First-principles data

Formula, System, Functional, Remark, Result
a free-standing (111) film of 5 cation layers cut from polar orthorhombic (Pca21) Hf0.5Zr0.5O2, "polar axis c, Hf and Zr in alternate planes, 1×2 cell, with 3 × (OH⁻ added on the positive face and H⁺ added on the negative face) per 91 Å² cell", PBEsol on r2SCAN+rVV10 geometries, not checked against measurements, E_rel of the parent crystal (reference: bulk monoclinic P21/c) 55.2 meV per cation
Si (elemental silicon), "(B_Si + Ga_Si) complex, charge -1, spin 1/2, about C3v symmetry, nucleus: Ga with 1 B at 2.32 Å and 3 Si at 2.42 to 2.43 Å, part of the defect, 2.32 Å from the atom with the most spin", PBEsol on HSE06 geometries, probably depends on the cell's size, net spin within the atom's Voronoi cell 0.064 electrons
non-polar Pbcn phase of Hf₀.₅Zr₀.₅O₂ with 6.25% of the cations replaced by Ce, "zero pressure, one Hf₁₅Zr₁₅Ce₂O₆₄ SQS", r2SCAN+rVV10, -, Bader charge of Ce (average) 2.44 e; Bader charge of Hf (average) 2.74 e; Bader charge of Zr (average) 2.70 e; Bader charge of O (average) -1.35 e
transition state of the gas-phase ligand exchange Pt(MeCp)(CH3)3 + AlCl3 → Pt(CH3)3Cl + Al(MeCp)Cl2, "singlet PES, step 1/2", ωB97X-D3(BJ), -, absolute frequency of the imaginary mode 77 cm⁻¹; Hirshfeld partial charge summed over the first reactant's atoms 0.38 e
gas-phase dissociative electron attachment e⁻ + tBu-amd → (CH3)3CNCNC(CH3)3 + CH3⁻, "parent molecule: the neutral radical of the N,N'-di-tert-butylacetamidinato ligand", ωB97M-V//ωB97X-D3(BJ), not checked against measurements, 0 K thermochemical threshold energy 0.60 eV
fcc Rh(111) / 4 atomic planes of CsCl-type NiAl(110) / fcc Rh(111) junction, "listed from the bottom up, matched at 13:7:13 surface cells, strained by up to 1%, close-packed rows parallel, the two leads twinned", DFT (r2SCAN), this method missed its lab check; an idealized interface; it has moments that may be an artifact, W_ad between the NiAl and the upper Rh 4.14 J/m²
gas-phase dissociative electron attachment e⁻ + Ru(CO)3(PMe3) → Ru(CO)2(PMe3)⁻ + CO, -, r2SCAN-D4//ωB97X-D3(BJ), not checked against measurements, 0 K thermochemical threshold energy 0.89 eV
the gas-phase reaction SiI4 + HF → SiFI3 + HI, -, CCSD(T)//PBE0-D3(BJ), -, reaction enthalpy at 298 K -53.6 kJ mol⁻¹
fluorinated monoclinic HfO₂(1̄11) surface (18.3 F/nm²), "surface F atom (bonded to 2 Hf; 0.1 Å above the adsorbate-free surface's top heavy atom; one of 2 alike) beside reacted F2 (split into 2 × F (on Hf)), at a coverage of 0.76/nm²", r2SCAN ΔSCF on r2SCAN+rVV10 geometries, "its lab check passed, but had no case like this; the surface is metastable, as it has a lower form; other products may be lower", "F 1s BE (vs. E_vac of the adsorbate-free surface, one-point calibration to experiment) 693.33 eV"
monoclinic gallium sesquioxide, "(N_O + N_O) complex, lowest-energy configuration for each charge state", hybrid DFT (HSE06), its two charges lie on unlike sites or axes; not checked against measurements, thermodynamic transition level ε(+2/0) relative to the valence band maximum at a hydrostatic volumetric strain of -1.5% 1.847 eV; thermodynamic transition level ε(+2/0) relative to the valence band maximum at a hydrostatic volumetric strain of +1.5% 1.909 eV; (+2/0) charge transition level above the VBM at -2% biaxial strain in the (001) plane 2.037 eV; (+2/0) charge transition level above the VBM at +2% biaxial strain in the (001) plane 1.654 eV; ε(+2/0) − E_VBM under [100] uniaxial stress at -1% strain 1.958 eV; ε(+2/0) − E_VBM under [100] uniaxial stress at +1% strain 1.796 eV
non-crystalline Al₂O₃ carrying 7.2 OH per nm² of surface, "surface O atom (bonded to 3 Al; accepting an H bond from O; 2.9 Å below the adsorbate-free surface's top heavy atom) beside intact adsorbed SiH2, at a coverage of 0.90/nm²", r2SCAN on r2SCAN+rVV10 geometries, "one small patch, and a learned potential made the glass; the surface is metastable, as it has a lower form; at best metastable, as a reacted form is lower; a bond of the surface opens", "net Bader charge of the oxygen atom in the ground state -1.64 e; Bader charge on O in the core-hole state, including the charge of the hole -0.95 e"
regular Si-Si bond with added NH near the interface of SiO2 on Si(001) (model 2), "z = 1.9 Å into Si, with z = 0 at interface 1", DFT (r2SCAN), one site in one model; a lower structure may be missing; not checked against measurements, E_b (positive if bound) relative to an isolated NH radical at fixed charge 0 5.38 eV; binding energy (positive if bound) relative to a free NH radical (Fermi level at the VBM of Si) 5.38 eV; binding energy (positive if bound) relative to a free NH radical (Fermi level at mid-gap of Si) 5.38 eV; binding energy (positive if bound) relative to a free NH radical (Fermi level at the CBM of Si) 5.38 eV
amorphous In-Ga-Zn-O (In:Ga:Zn = 5:1:3), "O atom (bonded to 4 In; 2.50 Å from the defect) at interstitial H (charge -1; as H on metal; nearest metals In at 2.0 Å, In at 2.1 Å, In at 2.3 Å, Zn at 2.8 Å and Ga at 3.4 Å)", DFT (r2SCAN), "not checked against measurements; a learned potential made the glass; usually not the lowest form at this charge; without the cell's charged background, about 0.2 eV higher per unit of positive charge; with the core hole its sign may differ", initial-state oxygen 1s core-electron binding energy minus its mean value in the film without defects 0.04 eV; initial-state oxygen 1s core-electron binding energy minus that of the same atom without the defect 0.14 eV
gas-phase dissociative electron attachment e⁻ + AlCl3(py) → AlCl2(py)⁻ (as loosely held pieces) + Cl, py: pyridine, B2GP-PLYP-D3(BJ)//ωB97X-D3(BJ), not checked against measurements; a ground state's spin is unsure, 0 K thermochemical threshold energy 4.05 eV
"Rh/Rh(111), single adatom at a B-type step with alternating Rh and Ru edge atoms", -, transition-state theory on RPBE with PBEsol's prefactor, the same calculation in r2SCAN+rVV10 missed its lab check on barriers; the added element's arrangement is assumed, single-path hop rate of a step-attached adatom along the step foot at 25 °C 2.0 s⁻¹; single-path hop rate of a step-attached adatom along the step foot at 100 °C 500 s⁻¹; single-path hop rate of a step-attached adatom along the step foot at 250 °C 270000 s⁻¹; single-path hop rate of a step-attached adatom along the step foot at 400 °C 8.9e+06 s⁻¹
low-density amorphous InGaZnO₄ (5.53 g/cm³), "O atom (bonded to 1 In, 1 Ga and 1 Zn; to 1 Ga and 2 Zn without the defect; 3.98 Å from the defect) at interstitial H (charge +1; as a hydroxyl; nearest metals In at 2.6 Å, In at 2.6 Å, In at 2.7 Å, Ga at 2.8 Å and Ga at 2.8 Å)", HSE06 on r2SCAN geometries, such values missed their lab check; a learned potential made the glass; includes a lasting rearrangement of the glass, oxygen-17 quadrupolar coupling C_Q 5.65 MHz
amorphous In-Ga-Zn oxide (In:Ga:Zn = 3:1:1), "O atom (bonded to 2 In and 2 Zn; 3.38 Å from the defect) at an O vacancy holding one H (charge -1; as H on metal; the missing O was bonded to 2 In and 1 Zn; nearest metals Ga at 1.1 Å, Zn at 1.8 Å, Zn at 2.0 Å, In at 3.3 Å and Zn at 3.4 Å)", DFT (r2SCAN), "not checked against measurements; a learned potential made the glass; it may ionize in a larger cell; metals trap two of the electrons, and in HSE06 such forms are almost never as stable as charge +1; without the cell's charged background, about 0.2 eV higher per unit of positive charge; with the core hole its sign may differ", initial-state oxygen 1s core-electron binding energy minus its mean value in the film without defects -0.03 eV; initial-state oxygen 1s core-electron binding energy minus that of the same atom without the defect 0.23 eV
gas-phase reaction Sc(Me-amd)Cp2 → Sc(CH3NC(CH3)NCH2)Cp2 + H, "Me-amd: N,N'-dimethylacetamidinate", a collision-limit estimate on ωB97M-V//PBE0-D3(BJ) with Lindemann falloff, not checked against measurements, upper-limit log10 k (k in s⁻¹) at 300 °C with 100 Pa of N₂ as bath gas -16.1
AbA BcB CbC polytype of 3-layer MoS₂, "stacking order: bottom → top, anions: uppercase", optB86b-vdW, not checked against measurements, perpendicular separation of neighbouring atomic planes across the gap between layers 1 and 2 from the bottom 3.038 Å; perpendicular separation of neighbouring atomic planes across the gap between layers 2 and 3 from the bottom 3.059 Å
"initially bare Cu(111), after adsorbing 6.1 I per nm²", "removal of one surface atom as CuI2(g), 0.66 nm² cell", RPBE//r2SCAN+rVV10, not checked against measurements; an upper bound, "energy required for removal at the least strongly held site found, any ligands being taken from the surface 2.76 eV"
non-crystalline SiO₂ with 4.1 surface OH groups per square nanometer, "reaction O-[C5H13O2Si]* + MoF6 → O-MoF5* + [C5H13O2Si]F at a full inhibitor layer of trimethoxy(propyl)silane (bound by Si(nPr)(OMe)3 + H* → SiC5H13O2* + CH4O; 2.8 per nm²), at a gas pressure of 10 Pa, in a 1.45 nm² simulation cell", transition-state theory on rev-vdW-DF2//r2SCAN+rVV10, not checked against measurements; an unconfirmed saddle; one patch of a glass that a learned potential made; the slab has a lower form; with estimated vibrations, "activation energy for reaction out of the adsorbed state from the Arrhenius equation at 400 °C 1.51 eV; log10 of the rate constant from the adsorbed state in s⁻¹ at 400 °C 1.0; log10(k_−1/s⁻¹) for the reverse step at 400 °C 4.2; base-10 logarithm of the reactive sticking coefficient, 400 °C -13.8"
β-Si3N4(0001) with 6.0 NH2 and 6.0 NH per nm², "Al atom (in AlClH2N; bonded to N and Cl, and to 3 N of the surface) of the adsorbed product of the step N-AlMeCl* + NH3 → N-AlCl(NH2)* + CH4 (earlier: AlMe2Cl monomer binds at N-H and loses Me as CH4), coverage 0.67 per nm²", PBEsol ΔSCF on r2SCAN+rVV10 geometries, not checked against measurements; the product may have lower forms, Al 2p3/2 BE shift from the vapor-phase Me2AlCl value for Al with bonds to 2 C and Cl -2.97 eV
the reaction SiH3N(CH3)2* → SiH2N(CH3)2* + H* on Ni-terminated δ-Ni2Si(100) (axes b < a < c) precovered with 1.3 iPr-amd per nm², "1.57 nm² cell, iPr-amd: N,N'-diisopropylacetamidinate", optB88-vdW//rev-vdW-DF2, "the same calculation in rev-vdW-DF2 missed its lab check on clean surfaces' barriers; the layer rearranges into a higher form than its reference, and a lower one may exist", "E_a,app (from the gas-phase reactant) -1.37 eV"
Pt(111) with adsorbed Pt(CH₃)₃, -, RPBE//rev-vdW-DF2, the same calculation in rev-vdW-DF2 missed its lab check, "E_f [reference phases: Pt(s), CH₄(g), H₂(g)] 2.63 eV"